DFT (PBEsol) run on orthorhombic lanthanum yttrium oxide [Pnma, no. 62], +1.2% isotropic strain within the (001) plane finished: strain energy Es = 2.991 meV/atom, mean in-plane stress (negative in compression) = 2.637 GPa
rVV10 run on trigonal ThK₂Br₆ [P3̄1m, no. 162], +2% axial strain along [112̄0] at fixed cross-section finished: strain energy Es = 0.952 meV/atom, uniaxial normal stress (compression negative) = 0.388 GPa
MACE-MPA-0 (machine-learned potential) run on rhombohedral Pb₅S₂Se₂Te [R3m, no. 160], -1% [0001] uniaxial strain finished: strain energy Es = 0.353 meV/atom, uniaxial normal stress (compression negative) = -0.373 GPa
DFT (PBEsol) run on orthorhombic Hf₄SrBa₃O₁₂ [Amm2, no. 38], under biaxial strain of +3.6% in the (001) plane, other dimensions fixed finished: strain energy Es = 38.73 meV/atom, mean in-plane stress (negative in compression) = 11.30 GPa
vdW-DF3-opt1 run on rhombohedral C (carbon) [R3̄m, no. 166], under +1.2% shear between [11̄00] and [0001] (remark: doubtful: the cell may not be fully relaxed) finished: strain energy Es = -0.052 meV/atom, stress in shear = -0.091 GPa
r²SCAN+rVV10 run on rhombohedral TiAg₃F₇ [R3m, no. 160], -2% [112̄0] uniaxial strain finished: strain energy Es = 0.933 meV/atom, uniaxial normal stress (compression negative) = -1.191 GPa
hybrid DFT (HSE06) run on Ba2LaTaO6 [R-3], +0.8% uniaxial strain along [1-100] (remark: doubtful: a reported test of magnetic order or of stability may not show what is said of it) finished: strain energy Es = -0.419 meV/atom
vdW-DF-C09 run on monoclinic Ga₄TeSeS₂ [Cm, no. 8], +1% isotropic strain within the (100) plane finished: strain energy Es = 1.617 meV/atom, mean in-plane stress (negative in compression) = 1.018 GPa
DFT (PBEsol) run on CdMg3S2Te2 [Pm], +1.5% biaxial strain in the (001) plane finished: strain energy Es = 2.953 meV/atom, mean in-plane stress (negative in compression) = 1.111 GPa
DFT (r2SCAN) run on hexagonal RbCdCl₃ (rubidium cadmium chloride) [P6₃/mmc, no. 194], -0.75% isotropic strain within the (101̄0) plane finished: strain energy Es = 0.387 meV/atom, mean in-plane stress (negative in compression) = -0.288 GPa
DFT (PBEsol) run on wurtzite CdSe [P63mc], -1% biaxial strain in the (10-10) plane finished: strain energy Es = 1.211 meV/atom, mean in-plane stress (negative in compression) = -0.687 GPa
hybrid DFT (HSE06) run on SnSiGe2 [Pm], -1% uniaxial strain along [010] finished: strain energy Es = 0.924 meV/atom, uniaxial normal stress (compression negative) = -1.201 GPa
r²SCAN+D4 run on orthorhombic ordered In₀.₂₅Ga₀.₇₅As [Pmm2, no. 25], -0.5% isotropic strain within the (010) plane finished: strain energy Es = 0.555 meV/atom, mean in-plane stress (negative in compression) = -0.752 GPa
PET-MAD-S 1.6 (machine-learned potential) run on cubic AgTeF₆ [Fm3̄m, no. 225], +1.6% isotropic strain within the (111) plane finished: strain energy Es = 0.249 meV/atom, mean in-plane stress (negative in compression) = 0.153 GPa
DFT (r2SCAN) run on monoclinic AlGaB₂N₄ [Pm, no. 6], -3% isotropic strain within the (010) plane finished: strain energy Es = 33.83 meV/atom, mean in-plane stress (negative in compression) = -22.13 GPa
rVV10 run on orthorhombic Cu₂SiO₃ [Cmc2₁, no. 36], +1.6% isotropic strain within the (100) plane finished: strain energy Es = 6.255 meV/atom, mean in-plane stress (negative in compression) = 4.752 GPa